Simulation summary

At the LAK on r²SCAN geometries level, a Ga atom (bonded to 5 O; 3.87 Å from the defect) at two interstitial H from a split H2 (charge 0; as one H on metal and a hydroxyl; the metals nearest to either H are In at 1.7 Å, Ga at 2.5 Å, In at 2.7 Å, In at 2.8 Å and In at 3.0 Å) in amorphous In-Ga-O with In:Ga = 2:1 (remark: such values missed their lab check; a learned potential made the glass) shows a gallium-71 quadrupolar coupling C_Q of 7.8 MHz. At the LAK on r²SCAN geometries level, a Ga atom (with a share of the trapped electrons; neighbours O at 1.86, 1.93 and 1.94 Å; nearest metal Ga at 2.49 Å; 3.1 Å from the defect) at interstitial H (charge -1; as a hydroxyl; nearest metals In at 2.3 Å, Ga at 2.5 Å, Ga at 2.6 Å, Ga at 2.7 Å and Zn at 3.0 Å) in amorphous multicomponent oxide with In, Ga and Zn cations in a mole ratio of 2:3:1 (remark: such values missed their lab check; a learned potential made the glass; metals trap two of the electrons, and in HSE06 such forms are almost never as stable as charge +1; includes a lasting rearrangement of the glass) shows a gallium-71 quadrupolar coupling C_Q of -25.5 MHz and an asymmetry parameter of the nuclear quadrupole interaction of 0.67. According to LAK on r²SCAN geometries, a Ga atom (bonded to 4 O; 3.78 Å from the defect) at an O vacancy with one H 2.3 Å away (charge -1; as H on metal; the missing O was bonded to 3 Ga; the metals nearest to the vacant site are Ga at 1.0 Å, Ga at 1.7 Å, Ga at 3.0 Å, Ga at 3.5 Å and Ga at 3.6 Å) in amorphous Ga2O3 (remark: such values missed their lab check; a learned potential made the glass; metals trap two of the electrons; includes a lasting rearrangement of the glass) has a gallium-71 quadrupolar coupling C_Q of -27.9 MHz. At the HSE06 on r²SCAN geometries level, a Ga atom (bonded to 4 O at 1.83 to 1.88 Å) in amorphous In-Ga-O with In:Ga = 1:5 (non-defective cell, melt-quench realization 7) (remark: such values missed their lab check; a learned potential made the glass; the sign means little, as η is near 1) shows a gallium-71 quadrupolar coupling C_Q of -7.8 MHz.